{"formula": "monoclinic C1 Co1 O6 W1", "sg": "P21/c", "xc": "r2SCAN+U+rVV10", "ρ [g/cm^3]": 6.21, "energy above the lowest-energy combination of other phases [meV per atom]": 51}